First-principles data

According to WC, orthorhombic NbIrSi (niobium iridium silicide) (Pnma, orthorhombic) has an electronic density of states near the Fermi level (within about 0.4 eV) of 0.400 states/eV per atom.
At the optPBE-vdW level, orthorhombic W-Co-Ir compound W₂CoIr (Pmma, orthorhombic) (-2.25% biaxial strain in the (010) plane, other dimensions held) shows an electronic density of states near the Fermi level (within about 0.4 eV) of 0.748 states/eV per atom.
According to r2SCAN+rVV10, tetragonal Mn₇CuO₈ (manganese copper oxide) (P4/mmm, tetragonal) (on the lattice of Mg7CuO8) has an electronic density of states near the Fermi level (within about 0.4 eV) of 0.346 states/eV per atom, a spin polarization near E_F of 45.61 % and a largest local spin magnetic moment μ_spin of 4.166 μB.
At the DFT-r2SCAN level, tetragonal Mg-Pd-Zn compound MgPd₂Zn (P4/mmm, tetragonal) (P4/mmm order with 33% unlike pairs) (remark: doubtful: the k-mesh, or the interpolation on it, may be too coarse) shows an electronic density of states near the Fermi level (within about 0.4 eV) of 0.330 states/eV per atom.
According to DFT-r2SCAN, orthorhombic Ru-Al compound Ru₅Al₆ (Immm, orthorhombic) has an electronic density of states near the Fermi level (within about 0.4 eV) of 0.674 states/eV per atom.
According to HSE12s, HfAlNbN3 (P-3m1) (P-3m1 order with 33% unlike pairs) has an electronic density of states near the Fermi level (within about 0.4 eV) of 0.217 states/eV per atom.
According to AM05, tetragonal Pb₄Fe₃O₈I (P4/mmm, tetragonal) (at 3 GPa) has an electronic density of states near the Fermi level (within about 0.4 eV) of 0.430 states/eV per atom, a spin polarization near E_F of -50.04 % and a largest local spin magnetic moment μ_spin of 3.597 μB.
According to DFT-HSE06, monoclinic Co-Cu-Ni compound Co₂Cu₅Ni₅ (C2/m, monoclinic) has an electronic density of states near the Fermi level (within about 0.4 eV) of 0.266 states/eV per atom, a spin polarization near E_F of -17.30 % and a largest local spin magnetic moment μ_spin of 2.224 μB.
According to DFT-r2SCAN, monoclinic Ti₅Mo₃C₂N₂ (C2, monoclinic) (+6.75% shear strain between [100] and [010]) has an electronic density of states near the Fermi level (within about 0.4 eV) of 0.558 states/eV per atom, an elastic strain energy of 16.29 meV/atom and a shearing stress of 6.616 GPa.
At the DFT-PBEsol level, trigonal Ni₉BiSb₂O₃ (P3̄m1, trigonal) (+3.6% shear strain between [0001] and [1-100]) shows an electronic density of states near the Fermi level (within about 0.4 eV) of 0.790 states/eV per atom.
At the r2SCAN+SOC level, monoclinic Ge₁₀SiC (Cm, monoclinic) (at 4 GPa) shows an electronic density of states near the Fermi level (within about 0.4 eV) of 0.076 states/eV per atom.
According to DFT-HSE06, Ta5W3N6 (C2/m) has an electronic density of states near the Fermi level (within about 0.4 eV) of 0.306 states/eV per atom.